Computed values

1. cadmium zinc sulfide (Cd7ZnS8) in Amm2: r2SCAN lattice constant a 4.102 Å, lattice constant b 8.230 Å, lattice constant c 23.30 Å
2. intermetallic CrIrAl2 (110) in Fm-3m, thickness t = 8.5 Å: HSE06 computed band gap 0.00 eV